| Compound | Space group | Case | Method | Remark | Result | experimental value |
|---|---|---|---|---|---|---|
| orthorhombic Cd$_3$ZnS$_3$Te | Amm2 | - | GGA-PBEsol | - | reflectance at 589 nm 32.57 %; index of refraction at 589 nm 3.526; extinction coefficient κ (λ = 589 nm) 0.659; index of refraction at 193 nm 1.339; extinction coefficient κ (λ = 193 nm) 2.061 | - |
| rhombohedral MgMn$_2$HfO$_6$ | R3 | - | r2SCAN meta-GGA | - | density 6.324 g/cm3; average nearest-neighbor distance ⟨d$_{NN}$⟩ 1.981 Å; cell length a 5.157 Å; unit-cell edge length c 13.98 Å; mean distance d$_{avg}$ of the 6 nearest atoms from the Hf site 2.082 Å | - |
| Mg2ZrPbO6 | R3 | +3% biaxial strain in the (0001) plane | GGA-PBEsol | - | strain energy 18.67 meV per atom; mean in-plane stress (negative in compression) 8.484 GPa | - |
| cubic ScTiMn$_4$ | F$\bar{4}$3m | ↑↑↓↓ spin order | BLYP | doubtful: the cell isn't fully relaxed | computed energy band gap 0.0 eV | - |
| BaSr2RuSb2O6 | P3m1 | +3% biaxial strain in the (0001) plane | r2SCAN meta-GGA | - | mean atomic volume 17 Å3/atom | - |
| orthorhombic FeSn$_2$ | Fddd | - | optB88-vdW | - | near-E$_F$ spin polarization -23.63 %; maximum local spin moment 2.043 Bohr magnetons | FeSn2 (tetragonal, I4/mcm): ordered moment 1.6 μB (for Fe, neutron diffraction) |
| Ge2S2TeSe | Pmc21 | - | SCAN+rVV10 | doubtful: it includes the strain energy of another functional's geometry | ΔE$_f$ -0.1 eV atom⁻¹ | - |
| Cu2HgSnTe4 | #121 | +1.5% biaxial strain in the (100) plane | PBE0 | - | computed minimum direct band gap 0.829 eV | - |